Computed values

compound  case  functional  remark  result
V_O near the a-La2O3/a-SiO2 interface  layer: amorphous La2O3, distance from interface 2: 4.9 Å, bonded atoms: 4 La  HISS  one site in one model; the glass itself may hold the carrier; the defect moves or rebonds away from this site; a lower structure may be missing; the same calculation in HSE06 missed its lab check  +2/+1 trap level above the valence band edge of amorphous La2O3 4.44 eV
H_i near the a-La2O3/a-HfO2 interface  on the a-La2O3 side, 0.7 Å from interface 1, bonds: 1 O at charge +1, 1 Hf and 2 La at charge -1  HISS  one site in one model; a metastable level in HSE06; not converged with the cell's size; the same calculation in HSE06 missed its lab check  0/-1 trap level above the valence band edge of amorphous La2O3 1.44 eV